ordered Hf0.5Zr0.5N in No. 187, biaxial ε∥ = -1.5%, (0001) plane by PBE -> electronic density of states near the Fermi level (within about 0.4 eV) 0.279 states/eV per atom, E_strain 10.16 meV atom⁻¹, avg. in-plane stress (+ = tension) -9.217 GPa
Hf3Al4C6 in No. 166 by PBEsol -> electronic density of states near the Fermi level (within about 0.4 eV) 0.142 states/eV per atom
TaMoSi2 in No. 25, at a pressure of 2.5 GPa by PBE -> electronic density of states near the Fermi level (within about 0.4 eV) 0.570 states/eV per atom
TaNbW2Se8 in Pmm2 by PBE+D3(BJ) -> electronic density of states near the Fermi level (within about 0.4 eV) 0.377 states/eV per atom
FeSc5Sb3 in No. 193 by LDA -> electronic density of states near the Fermi level (within about 0.4 eV) 0.955 states/eV per atom, degree of spin polarisation around EF -9.67 %, largest atomic spin magnetic moment 1.246 μ_B
VLi8O6 in No. 148, at a pressure of 2.5 GPa by LAK -> electronic density of states near the Fermi level (within about 0.4 eV) 0.185 states/eV per atom, degree of spin polarisation around EF 100 %, largest atomic spin magnetic moment 1.006 μ_B
VMo2WS8 in No. 156, +3% (0001) biaxial strain, out-of-plane dimension fixed by PBE -> electronic density of states near the Fermi level (within about 0.4 eV) 0.154 states/eV per atom, degree of spin polarisation around EF -27.73 %, largest atomic spin magnetic moment 0.714 μ_B
NbZrHf2O8 in No. 25 by PBE (remark: doubtful) -> electronic density of states near the Fermi level (within about 0.4 eV) 0.308 states/eV per atom
Co2Al2WTi in No. 20 by AM05 -> electronic density of states near the Fermi level (within about 0.4 eV) 1.094 states/eV per atom, largest atomic spin magnetic moment 0.001 μ_B
HfRuN in Pm by LDA -> electronic density of states near the Fermi level (within about 0.4 eV) 0.585 states/eV per atom
Fe2Ba3O6 in No. 139 by PBE -> electronic density of states near the Fermi level (within about 0.4 eV) 0.272 states/eV per atom, degree of spin polarisation around EF -54.27 %, largest atomic spin magnetic moment 3.613 μ_B
spinel trinickel tetrasulfide, biaxial ε∥ = -1.6%, (001) plane by PBEsol -> electronic density of states near the Fermi level (within about 0.4 eV) 0.570 states/eV per atom, E_strain 5.058 meV atom⁻¹, avg. in-plane stress (+ = tension) -3.418 GPa
TaW3S4Se4 in No. 156 by GFN1-xTB (tight binding) -> electronic density of states near the Fermi level (within about 0.4 eV) 0.280 states/eV per atom
LaSc2Ga3N6 in P3m1 by PBE -> electronic density of states near the Fermi level (within about 0.4 eV) 0.110 states/eV per atom
nickel oxide, free-standing 2D crystal by PBEsol -> electronic density of states near the Fermi level (within about 0.4 eV) 0.886 states/eV per atom, degree of spin polarisation around EF -42.28 %, largest atomic spin magnetic moment 0.865 μ_B
Sn3Pd7Ag2 in No. 156, using the Ag2Cu7Sn3 cell parameters by PBEsol -> electronic density of states near the Fermi level (within about 0.4 eV) 0.367 states/eV per atom
HfZrCrN3 in P3m1, +1.5% uniaxial strain along [1-100], other dimensions held by r2SCAN -> electronic density of states near the Fermi level (within about 0.4 eV) 0.275 states/eV per atom, largest atomic spin magnetic moment 2.333 μ_B
Hf3TaSi8 in C222 by r2SCAN+rVV10 -> electronic density of states near the Fermi level (within about 0.4 eV) 0.225 states/eV per atom
Ni3CoSi8 in No. 166 by PBE -> electronic density of states near the Fermi level (within about 0.4 eV) 0.232 states/eV per atom
VMo2Ta3C6 in No. 6 by r2SCAN -> electronic density of states near the Fermi level (within about 0.4 eV) 0.429 states/eV per atom
spinel FeCr2S4 in Fd-3m, at 5 GPa by PBEsol (remark: doubtful: the average over energy may be far from the value at the Fermi level itself, and can even change the other way) -> electronic density of states near the Fermi level (within about 0.4 eV) 0.516 states/eV per atom, degree of spin polarisation around EF 79.22 %
LuLaRu6Si4 in P6/mmm, at 3 GPa by PW91 -> electronic density of states near the Fermi level (within about 0.4 eV) 0.798 states/eV per atom
Co9NbTaTi in No. 38 by TPSS -> electronic density of states near the Fermi level (within about 0.4 eV) 0.964 states/eV per atom, degree of spin polarisation around EF -50.05 %, largest atomic spin magnetic moment 0.867 μ_B
TaNbC2 in P-6, -1% biaxial strain in the (10-10) plane by PBEsol -> electronic density of states near the Fermi level (within about 0.4 eV) 0.539 states/eV per atom, E_strain 2.701 meV atom⁻¹, avg. in-plane stress (+ = tension) -3.373 GPa
BiCu4As3S4 in No. 6, biaxial ε∥ = +1.6%, (001) plane by PBEsol (remark: doubtful: the average over energy may be far from the value at the Fermi level itself, and can even change the other way) -> electronic density of states near the Fermi level (within about 0.4 eV) 0.132 states/eV per atom
NaInO in No. 123 by PBE -> electronic density of states near the Fermi level (within about 0.4 eV) 0.219 states/eV per atom
WMo7N8 in P-6m2, +0.5% uniaxial strain along [0001] by PBEsol -> electronic density of states near the Fermi level (within about 0.4 eV) 0.397 states/eV per atom, E_strain 0.545 meV atom⁻¹, uniaxial stress (tension positive) 3.559 GPa
Nb2TaV3C6 in No. 174 by LDA -> electronic density of states near the Fermi level (within about 0.4 eV) 0.518 states/eV per atom
Co7Zr4Ge6 in No. 229, +1.6% (001) biaxial strain, out-of-plane dimension fixed by LDA -> electronic density of states near the Fermi level (within about 0.4 eV) 0.542 states/eV per atom
Al4In2N3As3 in No. 8 by WC -> electronic density of states near the Fermi level (within about 0.4 eV) 0.047 states/eV per atom
Ni2TeCS2 in P21 by PBE -> electronic density of states near the Fermi level (within about 0.4 eV) 0.554 states/eV per atom
Rh3Ir3HfAs4 in No. 38 by r2SCAN -> electronic density of states near the Fermi level (within about 0.4 eV) 0.474 states/eV per atom